Calculated properties

formula, symmetry, system, functional, remark, ¹⁷⁷Hf isotropic hyperfine parameter a_iso [MHz], ¹⁷⁷Hf anisotropic hyperfine parameter b (A∥ = a + 2b) [MHz]
monoclinic HfO2, P21/c, "Si on Hf's site next to interstitial N, charge 0, spin 1/2, about C1 symmetry, nucleus: Hf with 6 O at 2.03 to 2.21 Å and 1 N at 2.32 Å, 2.32 Å from the atom with the most spin", DD-PBE0 on HSE06 geometries, this charge is never the stable one; the isotropic part lacks core polarization, -12.8, -1.05